We ran PBEsol on PdNiSi2 (space group Pmc21) (+2% biaxial strain in the (100) plane) and found that its maximum distance from Ni to its first-shell neighbors is 2.424 Å and its (100) out-of-plane strain is -3.481 %. We ran LDA on Ni3Cu3Sn2 (space group Pmm2) (+2.4% biaxial strain in the (001) plane) (remark: doubtful) and found that its maximum distance from Ni to its first-shell neighbors is 2.740 Å. We ran r2SCAN on orthorhombic nickel monosilicide (space group Pnma) (-1.5% biaxial strain parallel to (001)) and found that its maximum distance from Ni to its first-shell neighbors is 2.698 Å and its (001) out-of-plane strain is 1.315 %. When Fe$_{2}$RuPd$_{2}$Ni$_{3}$ intermetallic (space group Pmm2) (-1.5% biaxial strain parallel to (010)) is calculated with PBE, the maximum distance from Ni to its first-shell neighbors is 2.666 Å and the (010) out-of-plane strain is 1.597 %. We ran PBEsol on HfNiSi$_{2}$ (hafnium nickel silicide) (space group Pmn2$_{1}$) (+2.25% biaxial strain parallel to (001)) and found that its maximum distance from Ni to its first-shell neighbors is 2.561 Å and its (001) out-of-plane strain is -1.695 %. When Ru$_{7}$Ni$_{3}$ intermetallic (space group Amm2) (-0.8% biaxial strain parallel to (100)) is calculated with PBE, the maximum distance from Ni to its first-shell neighbors is 2.669 Å and the (100) out-of-plane strain is 0.467 %. When FeNiB$_{2}$ (iron nickel boride) (space group Amm2) (+2% strain applied along the [010] axis) is calculated with PBEsol, the maximum distance from Ni to its first-shell neighbors is 2.141 Å and the avg. transverse strain ε$_{T}$ is -0.591 %. We ran PBEsol on FeNiB (space group Fmmm) (-0.5% biaxial strain in the (100) plane) and found that its maximum distance from Ni to its first-shell neighbors is 2.104 Å and its (100) out-of-plane strain is 0.517 %.